Simulation summary

## monoclinic HfO2, Cu_i migration, q = +1
CCSD(T) embedded in RPA+ results
remark: this method missed its lab check
(1 0 0) in-plane migration barrier: 1.97 eV

## rhombohedral FOY in R-3m, #166, Ca_i migration, q = +2
r2SCAN results
remark: In r2SCAN the search met a form with two or more host atoms on other elements' sites, 2.2 eV under the path's top
migration barrier in all three dimensions: 3.85 eV

## Ge, Sn migration by the interstitial mechanism, diamond-cubic, charge +2
r2SCAN results
migration energy for three-dimensional diffusion: 1.29 eV

## 4H-CSi, F_i migration, q = +1
RPA+ on HSE06's orbitals results
remark: this method missed its lab check
(0 0 1) in-plane migration barrier: 1.84 eV

## zincblende AlAs, Sb_i migration, q = +1
CCSD(T) embedded in RPA+ results
migration energy for three-dimensional diffusion: 1.02 eV

## bixbyite O3Sc2 in Ia-3, #206, migration of the F_O–v_O pair, q = +3
HSE06 results
remark: The guest and the vacancy have formal charges of one sign, so they may repel, and be kept together only by the definition
migration barrier in all three dimensions: 1.09 eV
max. ETS over solute jumps: 0.88 eV

## GeO2, Ag migration by the interstitial mechanism, rutile, charge +2, unpaired electrons: 1
RPA+ on r2SCAN's orbitals results
remark: this method missed its lab check
migration barrier along [0 0 1]: 0.31 eV

## bixbyite O3Y2, Cl_i migration, q = +1
CCSD(T) embedded in RPA+ results
remark: this method missed its lab check
migration energy for three-dimensional diffusion: 1.70 eV

## β-Ga2O3, B_i migration, q = +3
HSE06 results
remark: this method missed its lab check
migration barrier along [0 1 0]: 1.19 eV

## rhombohedral Bi2Te3 in R-3m, Te migration by the vacancy mechanism, charge: -2, path: the easiest
r2SCAN+rVV10 on a learned potential's paths results
migration energy ΔEm: 1.14 eV

## C, As migration by the vacancy mechanism, diamond-cubic, on C's site, paired with a vacancy of C, charge -1
RPA+ on HSE06's orbitals results
remark: r2SCAN's barrier changed by -0.77 eV from the smaller supercell to the larger, so it may not be converged in the cell's size; r2SCAN's value in the smaller cell, where this and the later corrections are taken, differs from the larger cell's by 0.47 eV; HSE06's own value at that k-point differs by 0.67 eV from that with the cell's usual sampling, so the defect's levels disperse or its state differs; The program warned of gap_may_close; this method missed its lab check
migration energy for three-dimensional diffusion: 8.64 eV

## wurtzite GaN, Ti_i migration, q = +3, unpaired electrons: 1
HSE06 results
remark: this method missed its lab check
(0 0 1) in-plane migration barrier: 2.01 eV